First-principles data

- rutile titanium dioxide (P42/mnm), neutral titanium vacancy, Ti-rich: DFT (r2SCAN) formation energy 14.01 eV
- rhombohedral Hg3(BO3)2 (mercury(II) orthoborate) (R-3c), neutral boron vacancy, B-rich: r2SCAN+rVV10 formation energy 9.24 eV
- Mg2GaPN4 (Pmn21), neutral P vacancy, P-rich: DFT (r2SCAN) formation energy 9.01 eV
- Al4TiO8 (C2/m), neutral Al vacancy, site 4i at 0.46 0 0.29, Al-rich: DFT (r2SCAN) formation energy 12.70 eV
- tetragonal Ti3Ge (I-4), neutral titanium vacancy, site 8g at 0.18 0.72 0.49, Ti-rich: DFT (r2SCAN) formation energy 2.59 eV
- beta-V3S, neutral sulfur vacancy, S-rich: DFT (r2SCAN) formation energy 3.84 eV
- SrY2O4 (Pnma), neutral Sr vacancy, Sr-rich: DFT (r2SCAN) formation energy 8.36 eV
- tetragonal LaB2C2 (P4/mbm), neutral carbon vacancy, C-rich: DFT (r2SCAN) formation energy 2.95 eV
- monoclinic Fe2V4O13 (iron tetrapolyvanadate) (P21/c), neutral vanadium vacancy, site 4e at 0.25 0.22 0.67, V-rich: r2SCAN+U formation energy 10.48 eV
- tetragonal BaCu2Sb2 (I4/mmm), neutral antimony vacancy, site 4d at 0 0.5 0.25, Sb-rich: DFT (r2SCAN) formation energy 0.79 eV
- Mn2NbSe6 (C2/m), neutral Se vacancy, site 4i at 0.14 0 0.52, Se-rich: r2SCAN+rVV10 formation energy 0.96 eV
- trigonal MnFeGe (P-3m1), neutral germanium vacancy, Ge-rich: DFT (r2SCAN) formation energy 1.79 eV